First-principles data

crystal	space group	system	experimental value	method	remark	result
HfTiZr2O2	Pm	Pm ordering, 62% unlike pairs	-	DFT-PBEsol	-	theoretical band gap E_g 0.00 eV
LiGeBiSe3	P3m1	-	-	GAM	-	static ε_r 87.4
Y4SnN5	I4/m	-	-	DFT-r2SCAN	-	ΔE_f -1.50 eV atom⁻¹
Ta2IrNi8	C2/m	biaxially strained by +0.75% in the (001) plane	-	r²SCAN+rVV10	-	density of states within about 0.4 eV of the Fermi energy 0.979 states/eV per atom
InGa3PAs2Sb	P1	-	-	DFT-PBEsol	-	ΔE_f -0.22 eV atom⁻¹
chalcopyrite AgGaSe2	-	-	band gap 1.8 eV (chalcopyrite, 298 K, direct)	HSE06@PBE	-	theoretical min. direct gap 1.313 eV
CrAs2Se6	R3	-	-	DFT-HSE06	-	theoretical band gap E_g 0.00 eV
GePtS2Te2	P-3m1	keeping the GeSnS2Te2 lattice	-	r²SCAN+rVV10	-	theoretical band gap E_g 0.00 eV
ScGaO3	R-3c	-	-	DFT-r2SCAN	-	m_h* (harmonic average over directions) 1.192 mₑ
LuCr4C4	I4/m	-	-	SevenNet-0 (machine-learned potential)	-	C44 73.01 GPa; Poisson's ratio from the Hill-averaged bulk and shear moduli 0.328; polycrystalline P-wave velocity 5.762 km/s; aggregate shear-wave velocity V_S 2.919 km/s; elastic-constant Debye temperature T_D 445.6 K
Co3RuAg6Cu6	Pm	+1% axial strain in the [100] direction	-	HISS	-	magnetic moment 0.49 μB per atom
Na3AlF6	I4/mmm	at a pressure of 15 GPa	-	DFT (LDA)	doubtful	m_h* (harmonic average over directions) 4.342 mₑ